First-principles data

At the LAK on r2SCAN geometries level, an O atom (bonded to 3 In and 1 Zn; 2.53 Å from the defect) at interstitial H (charge +1; as a hydroxyl; nearest metals Zn at 2.2 Å, Ga at 2.4 Å, In at 2.5 Å, In at 2.8 Å and In at 2.9 Å) in amorphous In-Ga-Zn oxide (In:Ga:Zn = 5:1:3) (remark: such values missed their lab check; a learned potential made the glass) shows a quadrupole coupling C_Q of ¹⁷O of 2.11 MHz. According to HSE06 on r2SCAN geometries, an O atom (bonded to 1 In, 2 Ga and 1 Zn; to 1 In, 1 Ga and 1 Zn without the defect; 2.60 Å from the defect) at an O vacancy holding one H (charge +1; as H on metal; the missing O was bonded to 3 Ga; nearest metals Ga at 1.6 Å, Ga at 2.1 Å, Ga at 2.7 Å, Ga at 2.8 Å and In at 3.3 Å) in amorphous phase of InGaZnO4 (3 K/ps quench) (remark: such values missed their lab check; a learned potential made the glass; includes a lasting rearrangement of the glass) has a quadrupole coupling C_Q of ¹⁷O of 4.07 MHz. At the r²SCAN level, an O atom (bonded to 2 In, 1 Ga and 1 Zn; 2.91 Å from the defect) at an O vacancy (charge +2; the missing O was bonded to 1 Ga and 2 Zn; nearest metals Zn at 1.9 Å, Zn at 2.1 Å, Ga at 2.6 Å, Ga at 3.1 Å and Zn at 3.2 Å) in amorphous indium gallium zinc oxide with an atomic ratio of In:Ga:Zn = 1:1:2 (remark: such values missed their lab check; a learned potential made the glass) shows a quadrupole coupling C_Q of ¹⁷O of 3.80 MHz and a field-gradient asymmetry η of 0.48. According to HSE06 on r2SCAN geometries, an O atom (bonded to 1 In and 3 Zn; 3.95 Å from the defect) at interstitial H (charge -1; as a hydroxyl; nearest metals Zn at 2.4 Å, Zn at 2.5 Å, Zn at 2.5 Å, Ga at 2.7 Å and In at 2.8 Å) in amorphous indium gallium zinc oxide with an atomic ratio of In:Ga:Zn = 5:1:6 (remark: such values missed their lab check; a learned potential made the glass; it may ionize in a larger cell; metals trap two of the electrons, and in HSE06 such forms are almost never as stable as charge +1; includes a lasting rearrangement of the glass; the sign means little, as η is near 1) has a quadrupole coupling C_Q of ¹⁷O of -3.21 MHz. According to HSE06 on r2SCAN geometries, an O atom (bonded to 4 Zn; 2.99 Å from the defect) at interstitial H (charge +1; as a hydroxyl; nearest metals Ga at 2.4 Å, Zn at 2.4 Å, Zn at 2.4 Å, Zn at 2.7 Å and Zn at 2.9 Å) in amorphous Ga-Zn-O with Ga:Zn = 1:2 (remark: such values missed their lab check; a learned potential made the glass; includes a lasting rearrangement of the glass) has a quadrupole coupling C_Q of ¹⁷O of 2.67 MHz. According to LAK on r2SCAN geometries, an O atom (bonded to 4 Zn; 3.76 Å from the defect) at interstitial H (charge -1; as a hydroxyl; nearest metals Zn at 2.5 Å, In at 2.6 Å, In at 2.7 Å, Zn at 2.8 Å and In at 2.8 Å) in amorphous In-Zn-O with In:Zn = 1:1 (remark: such values missed their lab check; a learned potential made the glass; it may ionize in a larger cell; metals trap two of the electrons, and in HSE06 such forms are almost never as stable as charge +1; includes a lasting rearrangement of the glass) has a quadrupole coupling C_Q of ¹⁷O of -0.77 MHz. According to r²SCAN, an O atom (bonded to 1 In and 2 Ga; 3.25 Å from the defect) at an O vacancy (charge +2; the missing O was bonded to 2 In and 1 Ga; nearest metals Ga at 2.0 Å, Ga at 2.4 Å, In at 2.4 Å, In at 3.0 Å and Ga at 3.0 Å) in amorphous indium gallium zinc oxide with an atomic ratio of In:Ga:Zn = 1:3:2 (remark: such values missed their lab check; a learned potential made the glass; includes a lasting rearrangement of the glass) has a quadrupole coupling C_Q of ¹⁷O of 5.82 MHz and a field-gradient asymmetry η of 0.10. At the LAK on r2SCAN geometries level, an O atom (bonded to 1 In, 1 Ga and 1 Zn; 3.42 Å from the defect) at an O vacancy holding two H (charge +2; as one H on metal and a hydroxyl; the missing O was bonded to 2 In and 1 Ga; nearest metals In at 2.1 Å, In at 2.4 Å, Ga at 2.4 Å, Ga at 3.2 Å and Zn at 3.5 Å) in amorphous indium gallium zinc oxide with an atomic ratio of In:Ga:Zn = 3:1:2 (remark: such values missed their lab check; a learned potential made the glass; the sign means little, as η is near 1) shows a quadrupole coupling C_Q of ¹⁷O of -3.21 MHz. At the r²SCAN level, an O atom (bonded to 2 Ga and 1 Zn; 3.20 Å from the defect) at an O vacancy (charge +2; the missing O was bonded to 2 Ga and 1 Zn; nearest metals Ga at 1.9 Å, Ga at 2.0 Å, Zn at 2.2 Å, Zn at 3.1 Å and Ga at 3.2 Å) in amorphous Ga-Zn-O with Ga:Zn = 1:1 (remark: such values missed their lab check; a learned potential made the glass) shows a quadrupole coupling C_Q of ¹⁷O of 5.22 MHz and a field-gradient asymmetry η of 0.37. According to LAK on r2SCAN geometries, an O atom (bonded to 2 In and 1 Ga at 1.84 to 2.19 Å) in amorphous In-Ga-O with In:Ga = 2:1 (defect-free, quenched sample 1) (remark: such values missed their lab check; a learned potential made the glass) has a quadrupole coupling C_Q of ¹⁷O of 4.94 MHz. At the HSE06 on r2SCAN geometries level, an O atom (bonded to 2 In, 1 Ga and 1 Zn at 1.87 to 2.19 Å) in amorphous indium gallium zinc oxide with an atomic ratio of In:Ga:Zn = 1:3:6 (defect-free, quenched sample 3) (remark: such values missed their lab check; a learned potential made the glass) shows a quadrupole coupling C_Q of ¹⁷O of -4.18 MHz. According to HSE06 on r2SCAN geometries, an O atom (bonded to 2 In and 1 Ga; 3.47 Å from the defect) at an O vacancy (charge 0; the missing O was bonded to 2 In and 1 Ga; nearest metals In at 1.6 Å, In at 1.8 Å, Ga at 2.8 Å, In at 3.2 Å and In at 3.9 Å) in amorphous indium gallium zinc oxide with an atomic ratio of In:Ga:Zn = 4:1:1 (remark: such values missed their lab check; a learned potential made the glass; includes a lasting rearrangement of the glass) has a quadrupole coupling C_Q of ¹⁷O of 5.15 MHz. At the r²SCAN level, an O atom (bonded to 2 In and 2 Zn; 3.08 Å from the defect) at an O vacancy holding one H (charge -1; as H on metal; the missing O was bonded to 3 In and 1 Zn; nearest metals In at 1.9 Å, In at 2.2 Å, In at 2.2 Å, In at 2.4 Å and Zn at 2.9 Å) in amorphous indium gallium zinc oxide with an atomic ratio of In:Ga:Zn = 4:2:3 (remark: such values missed their lab check; a learned potential made the glass; it may ionize in a larger cell; metals trap two of the electrons, and in HSE06 such forms are almost never as stable as charge +1) shows a quadrupole coupling C_Q of ¹⁷O of 3.07 MHz and a field-gradient asymmetry η of 0.54. According to LAK on r2SCAN geometries, an O atom (bonded to 3 In; 1.69 Å from the defect) at interstitial H (charge -1; as a hydroxyl; nearest metals In at 2.2 Å, In at 2.4 Å, In at 2.5 Å, In at 3.0 Å and In at 3.4 Å) in am-In2O3 (remark: such values missed their lab check; a learned potential made the glass; it may ionize in a larger cell; metals trap two of the electrons, and in HSE06 such forms are almost never as stable as charge +1) has a quadrupole coupling C_Q of ¹⁷O of 5.25 MHz. At the LAK on r2SCAN geometries level, an O atom (bonded to 3 In and 1 Zn at 2.03 to 2.34 Å) in amorphous In-Zn-O with In:Zn = 1:2 (defect-free, quenched sample 1) (remark: such values missed their lab check; a learned potential made the glass) shows a quadrupole coupling C_Q of ¹⁷O of 2.28 MHz. At the HSE06 on r2SCAN geometries level, an O atom (bonded to 5 In at 2.22 to 2.62 Å) in amorphous In-Zn oxide (In:Zn = 2:1) (defect-free, quenched sample 1) (remark: such values missed their lab check; a learned potential made the glass) shows a quadrupole coupling C_Q of ¹⁷O of -1.06 MHz. At the LAK on r2SCAN geometries level, an O atom (of a hydroxyl; neighbours Ga at 2.03 Å (which has 6 O), In at 2.18 Å (4 O), In at 2.22 Å (6 O); H at 0.971 Å; 0.97 Å from the defect) at interstitial H (charge -1; as a hydroxyl; nearest metals Ga at 2.3 Å, In at 2.5 Å, In at 2.5 Å, In at 2.8 Å and Ga at 2.9 Å) in amorphous In-Ga-Zn oxide (In:Ga:Zn = 3:1:1) (remark: such values missed their lab check; a learned potential made the glass; it may ionize in a larger cell; metals trap two of the electrons, and in HSE06 such forms are almost never as stable as charge +1; includes a lasting rearrangement of the glass) shows a quadrupole coupling C_Q of ¹⁷O of -6.20 MHz and a field-gradient asymmetry η of 0.26. According to LAK on r2SCAN geometries, an O atom (bonded to 1 In, 1 Ga and 2 Zn; 2.98 Å from the defect) at an O vacancy holding one H (charge +1; as H on metal; the missing O was bonded to 1 In, 1 Ga and 1 Zn; nearest metals Ga at 1.6 Å, Zn at 2.0 Å, In at 2.4 Å, Zn at 3.5 Å and Zn at 3.7 Å) in amorphous In-Ga-Zn oxide (In:Ga:Zn = 2:1:2) (remark: such values missed their lab check; a learned potential made the glass; the sign means little, as η is near 1) has a quadrupole coupling C_Q of ¹⁷O of 2.11 MHz. According to r²SCAN, an O atom (bonded to 3 In and 1 Zn at 2.03 to 2.38 Å) in amorphous indium gallium zinc oxide with an atomic ratio of In:Ga:Zn = 2:1:1 (defect-free, quenched sample 2) (remark: such values missed their lab check; a learned potential made the glass) has a quadrupole coupling C_Q of ¹⁷O of 1.96 MHz and a field-gradient asymmetry η of 0.16.